DFT results

| Compound | Symmetry | System | Method | Remark | Result |
|---|---|---|---|---|---|
| Ag2MnF6 | C2/m | - | HSE06 | doubtful | electron effective mass 1.48 m_e |
| Zr2CoNiPb2 | P-4m2 | - | MACE-MPA-0 (machine-learned potential) | - | lowest q = 0 optical phonon frequency ν$_{opt}$ (minus sign if imaginary) 80.87 cm-1 |
| C$_{48}$H$_{26}$N$_{20}$ | P$\bar{1}$, No. 2 | at 4.5 GPa | HISS | doubtful: the gap is so narrow that the bands may be crossed or inverted | calculated smallest valence-to-conduction band gap at the same k-point 0.245 eV |
| Au3Ag2Zn | Cmmm | - | PBEsol | - | volume 16 A^3/atom |
| MgPbZn$_2$Se$_2$S$_2$ | Cm, No. 8 | - | HISS+SOC | - | calculated energy gap 2.0 eV |
| PdSn$_3$P$_4$ | Pc, No. 7 | - | MS2 | - | D(E) averaged from about 0.4 eV below to about 0.4 eV above E$_F$ 0.261 states/eV per atom |
| La$_2$PdCu | P4/mmm, No. 123 | - | PBEsol | - | volume 23 A^3/atom |
| Cs2ThI6 | #225 | - | HSE06 | - | volume 51 A^3/atom |
| PdPbS | Pca2$_1$, No. 29 | on the lattice of PdSnS | r2SCAN | - | D(E) averaged from about 0.4 eV below to about 0.4 eV above E$_F$ 0.219 states/eV per atom; G$_{Hill}$ 41.64 GPa; modulus of elasticity (Hill average) 112.3 GPa; Poisson's ratio (Hill) 0.349; longitudinal wave velocity of the polycrystalline aggregate 4.286 km/s; polycrystalline shear wave velocity 2.066 km/s |
| Fe4Pt3 | I4/mmm | - | r2SCAN | doubtful: it includes the strain energy of another functional's geometry | ΔE$_f$ -0.3 eV per atom |
| Ta$_2$W$_4$C$_3$N$_3$ | P3m1, No. 156 | - | HSE06 | - | lowest q = 0 optical phonon frequency ν$_{opt}$ (minus sign if imaginary) 72.66 cm-1 |
| C$_3$H$_9$ClSi | P2$_1$/m, No. 11 | at 1.5 GPa | DD-RSH-CAM | - | calculated smallest valence-to-conduction band gap at the same k-point 9.818 eV |